DFT results

formula  space group  case  theory  remark  result
pair of neutral Nb and Ru atoms in vacuum  -  lowest electronic state found  scalar-relativistic r²SCAN  -  highest occupied orbital energy (0.7 Å apart) -3.49 eV; highest occupied orbital energy (0.8 Å apart) -3.35 eV; highest occupied orbital energy (0.9 Å apart) -3.15 eV; highest occupied orbital energy (1 Å apart) -3.17 eV; highest occupied orbital energy (1.1 Å apart) -3.20 eV; highest occupied orbital energy (1.2 Å apart) -3.21 eV
surface reaction Ta(CH3O)2(ads) + H(ads) → Ta(CH3O)(ads) + CH3OH(ads) on N-terminated ε-TaN(10-11)  -  -  harmonic transition-state theory on RPBE//rev-vdW-DF2  the saddle is only one stage's, and another may be higher; DFT didn't follow the whole path  log10 of the forward rate constant in s⁻¹ (200 °C, per site at unit coverages) -12.0; log10 of the forward rate constant in s⁻¹ (300 °C, per site at unit coverages) -7.4; log10 of the forward rate constant in s⁻¹ (400 °C, per site at unit coverages) -4.2; log10 of the backward rate constant in s⁻¹ (300 °C, per site at unit coverages) 6.2
Al  Fm-3m  Va_Al-mediated Mg_Al diffusion, path: the lowest for long-range travel  r²SCAN  -  migration barrier 0.71 eV
In-Ga-Zn oxide (amorphous, 3:1:2 metal atomic ratio)  -  Zn atom (bonded to 4 O; 3.98 Å from the defect) at an O vacancy (charge +2; the missing O was bonded to 1 In, 1 Ga and 2 Zn; nearest metals Zn at 2.0 Å, Zn at 2.3 Å, In at 2.6 Å, Ga at 2.6 Å and In at 3.3 Å)  LAK on r²SCAN geometries  such values missed their lab check; a learned potential made the glass  quadrupole coupling C_Q of ⁶⁷Zn 19.7 MHz
gas-phase dissociation HfCl4(NMe3)⁺ (in loosely held pieces) → HfCl4 + NMe3⁺  -  -  ωB97M-V//ωB97X-D3(BJ)  not checked against measurements  dissociation energy at 0 K 0.30 eV
pair of neutral Na and W atoms in vacuum  -  lowest electronic state found, relative to the separate atoms  scalar-relativistic r²SCAN  not checked against measurements; lacks spin-orbit coupling, which matters here  interaction energy (0.9 Å apart) 144.3 eV; interaction energy (1 Å apart) 95.47 eV; interaction energy (1.1 Å apart) 63.39 eV; interaction energy (1.2 Å apart) 41.84 eV; interaction energy (1.3 Å apart) 28.03 eV; interaction energy (1.4 Å apart) 19.17 eV
O-deficient Sc-doped monoclinic HfO2 (P21/c), 6.25% of cations replaced by Sc, 1.56% of O sites vacant to balance the dopant and 1.56% more vacant and uncompensated  -  stress-free, one quasi-random Hf30Sc2O62 cell  r²SCAN  not checked against measurements  shortest edge of the pseudocubic cell 5.117 Å; middle edge of the pseudocubic cell 5.171 Å; longest edge of the pseudocubic cell 5.289 Å
disordered RuO2 layer on Ru(0001), with 3.8 OH per nm² (a model of ruthenium's native oxide) versus amorphous SiO2 with 4.1 OH per nm²  -  initial uptake of tricarbonyl(trimethylenemethane)ruthenium after the inhibitor aniline (100 Pa; a full layer wherever it stays), precursor at 10 Pa  transition-state theory on rev-vdW-DF2//r²SCAN+rVV10 (no better than guessing on published processes)  this method missed its lab check on sticking probabilities; first steps on ideal surfaces, not a film's selectivity; one patch of a glass that a learned potential made; the limits are for a further step that takes 1 s or no time; the reference surface relaxed to a lower form; the slab has a lower form; this approach missed its lab check on selectivity; uptake on oxidised Ru may be too low  lower limit of log10 of the uptake rate on oxidised Ru over that on SiO2 (250 °C) -29.5; lower limit of log10 of the uptake rate on oxidised Ru over that on SiO2 (350 °C) -24.6; upper limit of log10 of the uptake rate on oxidised Ru over that on SiO2 (250 °C) -27.1; upper limit of log10 of the uptake rate on oxidised Ru over that on SiO2 (350 °C) -20.6
NiSi2  Fm-3m  N atoms dispersed at random in the lattice interstices, 5.8 per 100 lattice sites  PBEsol  not fully relaxed  density of states at the Fermi level 0.26 states/(eV atom)
Si–Ge bond cleavage in SiH(GeH3)F-GeH3 (a cluster model of SiGe) by OH⁻ in aqueous solution  -  3 further explicit waters, etchant at 1 mol/L, an alternative to the lowest path found, associative path  PBE0-D3(BJ)/SMD//B3LYP-D4  this method missed its lab check; rough, as a constrained structure stands in for a saddle; ωB97M-V's barriers for Ge and SiGe are far above those from measured etch rates  Gibbs energy barrier at 25 °C (largest rise from the reactants or any minimum reached first) 44.8 kJ/mol
amorphous In-Ga-Zn oxide (In:Ga:Zn = 1:1:2)  -  O atom (bonded to 2 In and 1 Ga; 3.30 Å from the defect) at an O vacancy holding one H (charge +1; as H on metal; the missing O was bonded to 1 In and 3 Zn; nearest metals Zn at 1.8 Å, In at 2.1 Å, Zn at 2.3 Å, Zn at 2.5 Å and Zn at 3.6 Å)  HSE06 on r²SCAN geometries  such values missed their lab check; a learned potential made the glass  quadrupole coupling C_Q of ¹⁷O 6.30 MHz
8-formula-unit perovskite BaTiO3 cell containing 1 Ca in place of Ti and 1 vacant O site  -  lowest arrangement found, stress-free, space group Pm, pseudocubic axes a ≤ b ≤ c  LDA  not checked against measurements; a lower form of the perovskite cell exists; functionals give different space groups; the cell is polar, so this may be a frozen ferroelectric's response; includes local shifts around the defects  ionic polarization from formal charges 8.4 μC/cm²
breaking of the Sn-O bond in a cluster model of SnO2, Sn(OH)2F-OSn(OH)3, on reaction with HF in the aqueous phase  -  3 further explicit waters, etchant at 1 mol/L, a path on which the metal first binds the new group  ωB97M-V/SMD//B3LYP-D4  this method missed its lab check; no saddle was found, so a constrained structure stands in for it; includes the metal's uptake of water; the metal may hold too few waters; forms with a further bridge, which can be much lower, were left out  Gibbs energy of the second transition state relative to the separated reactants (Sn-O breaks, 25 °C) -57.5 kJ/mol
In-Ga-Zn oxide (amorphous, 2:1:1 metal atomic ratio)  -  Zn atom (bonded to 4 O; 2.83 Å from the defect) at interstitial H (charge -1; as H on metal; nearest metals Zn at 1.6 Å, In at 2.1 Å, Ga at 2.7 Å, Zn at 2.8 Å and In at 3.2 Å)  LAK on r²SCAN geometries  such values missed their lab check; a learned potential made the glass; usually not the lowest form at this charge; the sign means little, as η is near 1  quadrupole coupling C_Q of ⁶⁷Zn -10.7 MHz
gaseous ZrClBr  -  name: bromochlorozirconium  ωB97X-D3(BJ)  -  Hirshfeld charge on the Zr atom 0.46 e; Hirshfeld charge on the Cl atom -0.24 e; Hirshfeld charge on the Br atom -0.22 e; Hirshfeld spin population on the Zr atom 1.93; Hirshfeld spin population on the Cl atom 0.03; Hirshfeld spin population on the Br atom 0.04
amorphous-phase InGaZnO4  -  O atom (bonded to 1 In, 1 Ga and 2 Zn; 2.78 Å from the defect) at an O vacancy holding one H (charge -1; as H on metal; the missing O was bonded to 1 In and 3 Zn; nearest metals In at 1.4 Å, Zn at 2.2 Å, Zn at 2.4 Å, Zn at 3.0 Å and In at 3.2 Å)  r²SCAN  not checked against measurements; a learned potential made the glass; metals trap two of the electrons, and in HSE06 such forms are almost never as stable as charge +1; includes a lasting rearrangement of the glass; without the cell's charged background, about 0.2 eV higher per unit of positive charge; with the core hole its sign may differ  initial-state O 1s binding-energy shift (relative to its element's mean in the defect-free film) 0.04 eV; initial-state O 1s binding-energy shift (relative to the same atom without the defect) -0.13 eV
gas-phase dissociative electron attachment e⁻ + ZrMe4 → ZrMe3⁻ + CH3  -  -  CCSD(T)//ωB97X-D3(BJ)  not checked against measurements  thermochemical threshold energy at 0 K 2.53 eV
NiAl  Pm-3m  in compression along [111], other stresses relaxed  r²SCAN  past the first instability in r2SCAN  transverse strain (perpendicular to the load and to [1-10], at 12% compressive strain) 2.5 %; transverse strain (perpendicular to the load and to [1-10], at 14% compressive strain) 2.9 %; transverse strain (perpendicular to the load and to [1-10], at 16% compressive strain) 3.3 %; transverse strain (perpendicular to the load and to [1-10], at 18% compressive strain) 3.8 %; transverse strain (perpendicular to the load and to [1-10], at 20% compressive strain) 4.3 %; transverse strain (perpendicular to the load and to [1-10], at 22% compressive strain) 4.9 %
rearranged bare β-Ga2O3(010) after HF adsorption to a coverage of 0.7 nm⁻²  -  reaction HF(g) → HF(surface, split or whole), 1.37 nm² cell  HSE06//r²SCAN+rVV10  not checked against measurements; a rebuilt layer, which a real surface needn't reach  mean reaction energy (from zero up to this coverage) -2.24 eV
zinc-blende InP  -  point defect B_i, charge +1, no free-carrier scattering, 1e20 defects/cm³  PBEsol (partly with r²SCAN force constants) + T-matrix and Boltzmann transport  the same calculation in r2SCAN missed its lab check on dopants that give free carriers; the defect's scattering is probably a little low  lattice thermal conductivity at 300 K (with only the defect's force-constant change, as if it had no mass) 17.3 W/(m K)
the aqueous cleavage of the Si-H bond of Si(OSiH3)3-H (a cluster model of silicon's native oxide) by water (helped by H3PO4)  -  3 further explicit waters, etchant at 1 mol/L, associative path  ωB97M-V/SMD//B3LYP-D4  this method missed its lab check  electronic energy of the reactant complex relative to the separated reactants -27.5 kJ/mol; electronic energy of the first transition state relative to the separated reactants (Si-O forms) 0.4 kJ/mol; electronic energy of the intermediate relative to the separated reactants (adduct) -3.0 kJ/mol; electronic energy of the second transition state relative to the separated reactants (Si-H breaks and 2 H transfers) 57.4 kJ/mol; electronic energy of the product complex relative to the separated reactants -95.7 kJ/mol
one Cr atom on free-standing pristine hexagonal bilayer SiO2  -  -  r²SCAN+rVV10  not checked against measurements  barrier to pass through the sheet from where it lands 0.63 eV
an adatom of H on free-standing monolayer 1T-HfSe2  -  -  HSE06  such sites, shapes and spins missed their lab check  net spin moment (charge +1) 0.0 μB; distance from the H atom to its nearest neighbour, Se (charge +1) 1.46 Å; height of the H atom above the sheet's outer atomic plane (charge +1) 1.33 Å; Bader charge of the H atom (charge +1) 0.01 e; net spin moment (charge -1) 0.0 μB; distance from the H atom to its nearest neighbour, Hf (charge -1) 1.80 Å
gaseous Te(tBu)⁺  -  triplet, cation of: (tert-butyl)tellurium  ωB97X-D3(BJ)  -  Hirshfeld charge on the Te atom 0.70 e; Hirshfeld charge on the tert-butyl ligand 0.29 e; Hirshfeld spin population on the Te atom 1.87; Hirshfeld spin population on the tert-butyl ligand 0.13
(11-20)-cut slab of B4 (wurtzite, P63mc) ZnO with 5 cationic layers and vacuum on both sides  -  bare  r²SCAN on r²SCAN+rVV10 geometries  not checked against measurements  surface energy (mean of both faces) 1.17 J/m²; energy relative to the bulk wurtzite (P63mc) phase 425.7 meV per cation; magnitude of the difference between its faces' vacuum levels 0.00 eV
La3MgBi5  P6_3/mcm  r2SCAN structure  LAK + Boltzmann transport with a constant mean free path  the same calculation in r2SCAN missed its lab check; without dispersion, so weakly bound layers or chains may lie too far apart  apparent carrier density from the size of the mean Hall coefficient at 295 K 2.24 ×10²² cm⁻³; Hall mobility at 295 K per nm of mean free path 0.914 cm²/(V s)
Si–H bond scission by HF(aq) in the SiH2(SiH3)–H cluster model of Si  -  3 further explicit waters, etchant at 1 mol/L, direct path with no adduct  ωB97M-V/SMD//B3LYP-D4  this method missed its lab check  Gibbs energy barrier at 25 °C (largest rise from the reactants or any minimum reached first) 89.5 kJ/mol; log10 of the Eyring rate per bond in s⁻¹ (25 °C, 1 mol/L of etchant) -2.9; log10 of the second-order Eyring rate constant per bond in L mol⁻¹ s⁻¹ (25 °C, dilute limit) -2.9
fragmentation of a free ZnO molecule into atomic zinc and the O⁻ anion upon electron capture  -  -  CCSD(T)//ωB97X-D3(BJ)  not checked against measurements; the neutral has a lower form  thermochemical threshold energy at 0 K -0.33 eV
bare Ir(111) slab  -  F atom (bonded to N; one of 3 alike) of intact adsorbed NF3, coverage 0.98 per nm²  r²SCAN ΔSCF on r²SCAN+rVV10 geometries  not checked against measurements; at best metastable, as a reacted form is lower  core-level F 1s binding-energy shift (relative to F bonded to N in gaseous NF3, after adding the adsorbate-free surface's work function) -3.53 eV; initial-state part of the F 1s shift (relative to F bonded to N in gaseous NF3, after adding the adsorbate-free surface's work function) 0.80 eV; final-state (screening) part of the F 1s shift (relative to F bonded to N in gaseous NF3, after adding the adsorbate-free surface's work function) -4.33 eV
Ru(0001) (clean surface)  -  inhibitor layer of butylphosphonic acid (bound by BuPO3H2 → PC4H10O3* + ½ H2), 1.57 nm² cell  RPBE//r²SCAN+rVV10  r2SCAN+rVV10 missed its lab check on layers' densities and losses  reaction energy per added molecule (from 3.8 to 4.4 per nm²) -0.29 eV; reaction energy per added molecule (from 4.4 to 5.1 per nm²) 2.26 eV; reaction energy per added molecule (from 5.1 to 5.7 per nm²) 2.33 eV; reaction energy per added molecule (from 5.7 to 6.3 per nm²) 7.75 eV
non-crystalline In-Zn oxide of metal composition In:Zn = 1:2  -  O atom (neighbours Zn at 2.00 Å (which has 4 O), In at 2.05 Å (5 O), In at 2.10 Å (5 O); 2.54 Å from the defect) at an O vacancy holding one H (charge +1; as H on metal; the missing O was bonded to 2 In and 2 Zn; nearest metals Zn at 2.0 Å, Zn at 2.1 Å, In at 2.1 Å, In at 2.4 Å and Zn at 3.4 Å)  LAK ΔSCF on r²SCAN geometries  not checked against measurements; a learned potential made the glass; without the cell's charged background, about 0.2 eV higher per unit of positive charge  core-level O 1s binding-energy shift (relative to its element's mean in the defect-free film) 0.01 eV
H-transfer step from adsorbed CHC to the Mo(110) surface, CHC* → C2* + H*  -  -  optB88-vdW//rev-vdW-DF2  the same calculation in rev-vdW-DF2 missed its lab check  activation barrier from the adsorbed reactant 1.05 eV